Compound, Space group, System, Theory, Remark, Result, expt.
CuSeO4, C2/c, "Ta at the Se position, 1-in-6 replacement", DD-r2SCANH, "doubtful: the k-mesh, or the interpolation on it, may be too coarse", theoretical widest gap near the Fermi level 3.654 eV; theoretical gap between filled and empty levels 0.000 eV, -
Zn2CdS3, P63mc, "Mg at the Zn position (site 2 of 2), 1-in-16 replacement", r2SCAN+D3(BJ), -, theoretical widest gap near the Fermi level 2.120 eV; theoretical gap between filled and empty levels 2.120 eV, -
InBi2ScO6, R3, "Sn at the Bi position (site 2 of 2), 1-in-8 replacement", r2SCAN0, doubtful, theoretical widest gap near the Fermi level 2.546 eV, -
VSe, Cmcm, "Cu at the vanadium position, 1-in-16 replacement", HSE06 hybrid DFT, "doubtful: the moment doesn't fit the electron count, so bands are partly filled on this k-mesh", theoretical widest gap near the Fermi level 2.059 eV; theoretical gap between filled and empty levels 0.000 eV; net spin moment of the cell 2.252 μB; largest spin moment on one atom 2.560 μB, -
ordered RbMg0.5Zn0.5F3, P4/mmm, "neutral native Mg interstitial, 30 atoms per supercell", HSE06 hybrid DFT, -, theoretical widest gap near the Fermi level 4.926 eV; theoretical gap between filled and empty levels 4.926 eV, -
CuRb2Br3, Pnma, -, HSE06 hybrid DFT, -, theoretical widest gap near the Fermi level 3.561 eV; theoretical gap between filled and empty levels 3.561 eV, -
Sc2S3, Fddd, "Si at the S position (site 2 of 2), 1-in-24 replacement", HSE06 hybrid DFT, -, theoretical widest gap near the Fermi level 0.974 eV; theoretical gap between filled and empty levels 0.974 eV; net spin moment of the cell 2 μB; largest spin moment on one atom 0.777 μB, undoped Sc2S3 (Fddd): band gap 2.8 eV
MgLa2VO6, R-3, "neutral V-on-La antisite, 30-atom cell", r2SCAN+rVV10, -, theoretical widest gap near the Fermi level 1.258 eV; theoretical gap between filled and empty levels 0.179 eV, -
Cd2MgSeTe2, P3m1, "Sb at the Te position (site 4 of 4), 1-in-12 replacement", HSE06 hybrid DFT, "doubtful: the run may have ended in a false, metastable or unconverged electronic or spin state", theoretical widest gap near the Fermi level 0.967 eV; net spin moment of the cell 0.000 μB; largest spin moment on one atom 0.000 μB, -
In5Ga3Se8, Pm, "neutral Ga vacancy (site 1 of 3), 32-atom cell", HISS, doubtful, theoretical widest gap near the Fermi level 0.819 eV; net spin moment of the cell 0.500 μB; largest spin moment on one atom 0.054 μB, -
H2Cd2SO6, C2/c, "Sb at the Cd position, 12.5% Sb-doped", vdW-DF3-opt1, -, theoretical widest gap near the Fermi level 2.420 eV; theoretical gap between filled and empty levels 0.000 eV, -
Al2S3, R-3, -, DD-r2SCANH, -, theoretical widest gap near the Fermi level 3.720 eV; theoretical gap between filled and empty levels 3.720 eV, Al2S3 (P61): band gap 4.1 eV
wolframite-type TaScO4, -, -, evGW0@r2SCAN, -, theoretical widest gap near the Fermi level 6.274 eV; theoretical gap between filled and empty levels 6.274 eV, -
orthorhombic ZrCaO3, Pnma, "Ta at the Ca position, 1-in-8 replacement", HSE06 hybrid DFT, -, theoretical widest gap near the Fermi level 3.649 eV; theoretical gap between filled and empty levels 1.589 eV; net spin moment of the cell 1 μB; largest spin moment on one atom 0.416 μB, -
Mg3Cd3S2Se4, P3m1, "neutral Se-on-S antisite (next to 4 Mg), 36-atom cell", DFT (PBEsol), -, theoretical widest gap near the Fermi level 1.106 eV; theoretical gap between filled and empty levels 1.106 eV, -
GeSe2, I-42d, "S at the Se position, 1-in-32 replacement", HSE06 hybrid DFT, -, theoretical widest gap near the Fermi level 2.671 eV; theoretical gap between filled and empty levels 2.671 eV, undoped GeSe2 (amorphous): optical gap 2.2 eV (optical absorption)
Cs2As3, Fmmm, "neutral native As interstitial, 30 atoms per supercell", HSE06 hybrid DFT, "doubtful: a hybrid seldom loses a moment, so this one has probably kept a false state from its start", theoretical widest gap near the Fermi level 0.509 eV; theoretical gap between filled and empty levels 0.000 eV; net spin moment of the cell 0.000 μB; largest spin moment on one atom 0.000 μB, -
In2Al3BAs6, Cm, "Ge substituting for In (site 2 of 2), 1 in 6", HSE06 hybrid DFT, -, theoretical widest gap near the Fermi level 0.959 eV; theoretical gap between filled and empty levels 0.000 eV, -
monoclinic HfO2, -, -, SCAN+rVV10, -, theoretical widest gap near the Fermi level 4.492 eV; theoretical gap between filled and empty levels 4.492 eV, band gap 5.8 eV (monoclinic)
AlGa2P3, Cm, "neutral vacancy on the Al sublattice (site 1 of 2), 36 atoms per supercell", HSE12s, -, theoretical widest gap near the Fermi level 1.107 eV; net spin moment of the cell 2.996 μB; largest spin moment on one atom 0.300 μB, -
KSb2Se4, P-1, -, B1WC, -, theoretical widest gap near the Fermi level 1.651 eV; theoretical gap between filled and empty levels 1.651 eV, -
Zn2CdMg3O6, C222, "neutral native Mg interstitial, 24 atoms per supercell", DD-r2SCANH, -, theoretical widest gap near the Fermi level 2.841 eV; theoretical gap between filled and empty levels 2.841 eV, -
Cd7HgSe7Te, P3m1, -, HSE06 hybrid DFT, -, theoretical widest gap near the Fermi level 0.615 eV; theoretical gap between filled and empty levels 0.615 eV, -
Zn2MgS2Se, P3m1, -, HSE06 hybrid DFT, -, theoretical widest gap near the Fermi level 2.905 eV; theoretical gap between filled and empty levels 2.905 eV, -